First-principles data

Task: estimate the hybrid DFT (HSE06) result for the (10-10) Hg2NbF6 surface (P-31m) (13.0 Å thin film) (remark: doubtful: it includes the strain energy of another functional's geometry).
Answer: surface energy 0.1 J m-2

Task: estimate the r2SCAN+rVV10 result for Cl substituting for S (site 1 of 2) in SnC2N2S2 (P-1) (1 in 8).
Answer: net spin magnetic moment per cell 1 μB and maximum spin magnetic moment on a single atom 0.302 μB

Q: What does TM give for the (001) Ta2PtPd4 surface (C2/m) (12.6 Å thin film) (remark: doubtful: it includes the strain energy of another functional's geometry)?
A: The surface energy is 2.9 J m-2.

Q: What does DFT (r2SCAN) give for SrCuTeO6 (P312)?
A: The lattice constant a is 5.091 Å and the lattice constant c is 5.428 Å.

Task: estimate the r2SCAN+rVV10 result for neutral V_{Cr} in TaMo2CrN2 (P4mm) (24-site supercell, all Δμ = 0 relative to the elemental phases).
Answer: energy of formation 1.4 eV

Q: What does r2SCAN+SOC give for neutral Hf_{Pd} (site 2 of 3) in HfPd5In4 (P4/mmm) (40-site supercell, all Δμ = 0 relative to the elemental phases) (remark: doubtful: it includes the strain energy of another functional's geometry)?
A: The energy of formation is 1.5 eV.

Task: estimate the SOGGA result for Na5AuBrCl3 (Cm).
Answer: E_form -1.3 eV atom⁻¹

Task: estimate the hybrid DFT (HSE06) result for the (001) AgSnMnTe3 surface (P2_1/m) (9.3 Å thin film).
Answer: net magnetization 0.7 μ_B/atom

Task: estimate the DFT (PBEsol) result for the (110) CoPtNi3Al3 surface (P4mm) (6.0 Å thin film).
Answer: N(E) within ~0.2 eV of E_F 0.805 states/eV per atom

Q: What does MVS give for RhNi2Pt2 (C2/m) (remark: doubtful: the average over energy may be far from the value at the Fermi level itself, and can even change the other way)?
A: The N(E) within ~0.4 eV of E_F is 1.058 states/eV per atom.

Q: What does hybrid DFT (HSE06) give for neutral F_{i} in Cs2IrFCl5 (I4mm) (simulation box of 36 atoms)?
A: The net spin magnetic moment per cell is 3 μB and the maximum spin magnetic moment on a single atom is 0.598 μB.

Q: What does hybrid DFT (HSE06) give for the (100) Mg2AgGaS4 surface (I-42m) (11.4 Å thin film)?
A: The IP is 7.0 eV.

Q: What does r2SCAN+rVV10 give for Co_{Ni} in ordered PdNiGe0.5Si0.5 (P4mm) (sublattice concentration 1/8)?
A: The N(E) within ~0.4 eV of E_F is 0.184 states/eV per atom.

Q: What does DFT-LDA give for the (001) Sc2NiAl4Ge2 surface (I4/mmm) (9.3 Å thin film)?
A: The N(E) within ~0.2 eV of E_F is 0.592 states/eV per atom.

Task: estimate the hybrid DFT (HSE06) result for delafossite PdCoO2.
Answer: N(E) within ~0.4 eV of E_F 0.083 states/eV per atom

Task: estimate the r2SCAN+SOC result for a neutral Mo vacancy (next to 3 S and 3 Se) in Mo2SSe2Te (P3m1) (24-atom cell) (remark: doubtful).
Answer: net spin magnetic moment per cell 0.418 μB, maximum spin magnetic moment on a single atom 0.275 μB and maximum absolute m_orb over all atomic sites 0.017 μB

Task: estimate the HSE06+D3 result for thallium trichloride (C2/m).
Answer: theoretical band gap 3.5 eV

Q: What does DFT (r2SCAN) give for Ga_{Ge} in ordered LiSn0.5Ge0.5S2 (Cm) (sublattice concentration 1/4)?
A: The substitution energy E_sub is -0.1 eV.

Q: What does DFT (PBEsol) give for the (101) surface of NbPd (P4/mmm) (11.5 Å film)?
A: The vacuum work function is 4.7 eV.

Task: estimate the DFT-LDA result for the (001) Pb2CdS3 surface (Immm) (18.2 Å thin film).
Answer: electron affinity χ 4.0 eV

Task: estimate the WC result for Pd4SnPb (Pmn2_1) (remark: doubtful: it includes the strain energy of another functional's geometry).
Answer: E_form -0.4 eV atom⁻¹

Task: estimate the hybrid DFT (HSE06) result for Sb_{Ge} (4-fold site) in Ca2PtGe2 (C2/m) (sublattice concentration 1/12).
Answer: substitution energy E_sub -0.3 eV

Q: What does DFT (PBEsol) give for the (10-10) Ni3In2 surface (P6_3/mmc) (9.0 Å thin film)?
A: The vacuum work function is 4.3 eV.

Task: estimate the r2SCAN+rVV10 result for the (11-20) ordered CaCuAs0.5Sb0.5 surface (P-6m2) (4.3 Å thin film).
Answer: surface energy 1.1 J m-2